First-principles data

formula & space group & functional & result \\
\hline
La4Rh2Ag5 & P2/m & r²SCAN & EFG Vzz (Rh) 13.2 ×10²¹ V/m²; asymmetry parameter η of the Rh EFG tensor 0.57 \\
Y2TiRh5B2 & P4/mbm & r²SCAN & EFG Vzz (B) -0.23 ×10²¹ V/m²; asymmetry parameter η of the B EFG tensor 0.18; B quadrupolar coupling constant CQ (absolute value) 0.223 MHz; highest pure quadrupole resonance frequency of boron 0.112 MHz \\
Cs3ZnMn2Cl9 & R3m & r2SCAN+U+rVV10 & EFG Vzz (Zn) 0.072 ×10²¹ V/m²; asymmetry parameter η of the Zn EFG tensor 0.16; Zn quadrupolar coupling constant CQ (absolute value) 0.212 MHz; highest pure quadrupole resonance frequency of zinc 0.063 MHz \\
LaYPS & R3m & r²SCAN & EFG Vzz (La) -0.89 ×10²¹ V/m²; asymmetry parameter η of the La EFG tensor 0.00; La quadrupolar coupling constant CQ (absolute value) 4.44 MHz; highest pure quadrupole resonance frequency of lanthanum 0.951 MHz; EFG Vzz (Y) 0.79 ×10²¹ V/m²; asymmetry parameter η of the Y EFG tensor 0.00 \\
CaMg2Cu9 & P6_3/mmc & r²SCAN & EFG Vzz (Ca) 1.69 ×10²¹ V/m²; asymmetry parameter η of the Ca EFG tensor 0.00; Ca quadrupolar coupling constant CQ (absolute value) 1.67 MHz; highest pure quadrupole resonance frequency of calcium 0.357 MHz; EFG Vzz (Mg) 0.12 ×10²¹ V/m²; asymmetry parameter η of the Mg EFG tensor 0.00 \\
thallium tetrachloroaluminate (TlAlCl4) & Pnma & r2SCAN+rVV10 & EFG Vzz (Tl) -6.97 ×10²¹ V/m²; asymmetry parameter η of the Tl EFG tensor 0.19; EFG Vzz (Al) -0.28 ×10²¹ V/m²; asymmetry parameter η of the Al EFG tensor 0.35; Al quadrupolar coupling constant CQ (absolute value) 0.997 MHz; highest pure quadrupole resonance frequency of aluminum 0.292 MHz \\
YMn2Si2C & P4/mmm & r²SCAN & EFG Vzz (Y) -5.00 ×10²¹ V/m²; asymmetry parameter η of the Y EFG tensor 0.32; EFG Vzz (Mn) -4.86 ×10²¹ V/m²; asymmetry parameter η of the Mn EFG tensor 0.57; Mn quadrupolar coupling constant CQ (absolute value) 38.7 MHz; highest pure quadrupole resonance frequency of manganese 11.0 MHz \\
CuSbTe & C2/m & r2SCAN+rVV10 & EFG Vzz (Cu) 6.79 ×10²¹ V/m²; asymmetry parameter η of the Cu EFG tensor 0.48; Cu quadrupolar coupling constant CQ (absolute value) 36.1 MHz; highest pure quadrupole resonance frequency of copper 18.8 MHz; EFG Vzz (Sb) -19.4 ×10²¹ V/m²; asymmetry parameter η of the Sb EFG tensor 0.97 \\
La3Cu4Zn2 & C2/m & r²SCAN & EFG Vzz (Zn) 7.74 ×10²¹ V/m²; asymmetry parameter η of the Zn EFG tensor 0.03; Zn quadrupolar coupling constant CQ (absolute value) 22.8 MHz; highest pure quadrupole resonance frequency of zinc 6.85 MHz \\
Hf4FeAl & P4/mcc & r²SCAN & EFG Vzz (Al) 1.18 ×10²¹ V/m²; asymmetry parameter η of the Al EFG tensor 0.00; Al quadrupolar coupling constant CQ (absolute value) 4.18 MHz; highest pure quadrupole resonance frequency of aluminum 1.25 MHz \\
Sc5Sb & Cmmm & r²SCAN & EFG Vzz (Sb) 3.66 ×10²¹ V/m²; asymmetry parameter η of the Sb EFG tensor 0.06; Sb quadrupolar coupling constant CQ (absolute value) 48.0 MHz; highest pure quadrupole resonance frequency of antimony 14.4 MHz \\
La4AgC & C2/c & r²SCAN & EFG Vzz (Ag) 3.98 ×10²¹ V/m²; asymmetry parameter η of the Ag EFG tensor 0.76; EFG Vzz (C) -1.20 ×10²¹ V/m²; asymmetry parameter η of the C EFG tensor 0.32 \\